Compound & Space group & Method & Remark & Enthalpy of formation [eV atom⁻¹] & measured \\
\hline
In6N2As3Sb & P3m1 & PET-MAD-S 1.6 (machine-learned potential) & - & -0.02 & - \\
SnSi2GeO8 & No. 2 & MACE-MPA-0 (machine-learned potential) & - & -2.22 & - \\
Nb2S5 & No. 55 & PET-MAD-S 1.6 (machine-learned potential) & - & -0.78 & - \\
rock-salt vanadium nitride & No. 225 & WC & doubtful: it includes the strain energy of another functional's geometry & -1.17 & formation enthalpy -218 kJ/mol (face centred cubic) \\
D8₈ Mn5Si3 & - & vdW-DF-C09 & doubtful & -0.37 & formation enthalpy -200.9 kJ/mol (298 K) \\
HgCd2BeTe4 & No. 25 & WC & - & -0.29 & - \\
Si3C & P3m1 & LDA & - & 0.29 & - \\
ZrGeSi4N8 & No. 6 & PBE & doubtful: it includes the strain energy of another functional's geometry & -0.84 & - \\
Au5Cu3Sn8 & P2/m & SCAN & doubtful: it includes the strain energy of another functional's geometry & -0.16 & - \\
HfWTa2Si4 & Pm & BLYP & doubtful: it includes the strain energy of another functional's geometry & -0.08 & - \\
MnP-type palladium monogermanide & No. 62 & r2SCAN & doubtful: it includes the strain energy of another functional's geometry & -0.43 & - \\
Hf2VS2Se4 & No. 12 & PBE & doubtful: it includes the strain energy of another functional's geometry & -1.09 & - \\
W2V2Se7Te & No. 156 & LDA & doubtful: it includes the strain energy of another functional's geometry & -0.59 & - \\
FePdB2 & Pmc21 & PBEsol & - & -0.18 & - \\
In3Ni6LiSb3 & No. 187 & r2SCAN & doubtful: it includes the strain energy of another functional's geometry & -0.16 & - \\
CrFeIr4Ge2 & R-3m & PET-OMat-S (machine-learned potential) & - & -0.02 & - \\
ZrTa2C3 & C2/c & SCAN & doubtful: it includes the strain energy of another functional's geometry & -0.78 & - \\
Mn3Pt2Fe3 & No. 115 & PBE & not the ground state & -0.01 & - \\
ScTaAl2As2 & F222 & LDA & - & -0.46 & - \\
Ge7C & No. 146 & LDA & - & 0.36 & - \\
GeSi4C4Sn & No. 44 & PBE & - & 0.09 & - \\
Hg3Pb2Te5 & No. 119 & LDA & - & -0.09 & - \\
SnPb5S3Se3 & No. 8 & PET-MAD-S 1.6 (machine-learned potential) & - & -0.64 & - \\
Ru2CaPbO6 & No. 121 & PBEsol & doubtful: it includes the strain energy of another functional's geometry & -1.53 & - \\